Computed values

r2SCAN+D3(BJ) gives a Br_Se center (site 1 of 3) in S3 Se3 Sn2 Ta1 [P3m1, No. 156] (16.7% Br substitution) a lattice parameter along the a axis of 3.648 angstrom, a cell parameter along the c axis of 18.41 angstrom, an average distance from the impurity site to the 3 nearest atoms of 2.917 angstrom and a ΔV_atom/V_atom of 1.316 %. r²SCAN predicts that Ag1 Li2 Na1 Rb4 Te4 [I-42m, No. 121] has an arithmetic mean of the Voigt and Reuss shear moduli of 10.25 GPa, an isotropic Young's modulus in the Voigt–Reuss–Hill (VRH) scheme of 26.30 GPa, an ω_max(Γ) of the simulation cell of 271.8 1/cm, a Poisson's ratio (Voigt–Reuss–Hill average) of 0.283, a polycrystalline longitudinal elastic wave velocity vl of 2.889 km s⁻¹ and a shear sound speed (polycrystalline) of 1.591 km s⁻¹. HSE predicts that CaMgO4 [P21/c] has a ρ_calc of 3.188 g/cc, an average distance from each atom to its closest neighbor of 1.708 angstrom, a lattice parameter along the a axis of 5.109 angstrom, a cell length b of 5.057 angstrom, a cell parameter along the c axis of 5.176 angstrom and a cell angle beta (conventional cell) of 90.30 °. HISS predicts that a (001) slab of Cr1 La1 S3 [Pnma, No. 62] (13.0-Å-thick slab) has a theoretical electronic band gap of 1.46 eV. HSE gives a neutral Ga_i center in ordered In0.25Ga0.125Al0.625N [Cm, No. 8] (32-atom supercell) (remark: doubtful) a theoretical max. energy gap near EF of 1.446 eV, a total spin magnetic moment of the cell of 0.000 μ_B and a largest local spin magnetic moment μ_spin of 0.000 μ_B. MGGAC predicts that a neutral Cr_i center in C1 Cr1 Mo1 [P3m1, No. 156] (27-atom supercell) has a DOS within ~0.4 eV of EF of 0.730 states/eV per atom. PBEsol+D3(BJ) predicts that a (110) slab of ordered Cd0.5Zn0.5Te [Pmc21, No. 26] (11.5-Å-thick slab) has an ionization potential of 5.28 eV. GGA-PBEsol gives a (10-10) slab of Ag1 Al3 Ge2 La3 [P-62m, No. 189] (6.3-Å-thick slab) a DOS within ~0.2 eV of EF of 0.417 states/eV per atom. OFR2 predicts that a neutral Ag_Te center (next to 5 Ag and 1 Bi) in Ag3 Bi1 Te4 [C2/m, No. 12] (24-atom supercell) has a DOS within ~0.4 eV of EF of 0.429 states/eV per atom. HSE gives a neutral Sb-on-P antisite (site 3 of 4) in Ga7P4Sb3 [Cm] (42-atom cell, from the pure elements) (remark: doubtful: it includes the strain energy of another functional's geometry) an E_form of 0.42 eV. SG4 predicts that a neutral v_Cu center (site 1 of 3) in Cu6 Pt1 [R-3m, No. 166] (28-atom supercell) has a DOS within ~0.4 eV of EF of 0.328 states/eV per atom. LDA gives a (010) slab of ordered Hf0.5Zr0.25Ti0.25N [C2/m, No. 12] (6.3-Å-thick slab) (remark: doubtful: it includes the strain energy of another functional's geometry) a surface energy σ of 3.36 J m-2.